Computed values

formula & space group & system & theory & γ_surf [J m⁻²] \\
\hline
(11-20)-oriented Rb2LiFeF6 surface & #164 & 9.1 Å thick film & DFT-PBE & 0.2 \\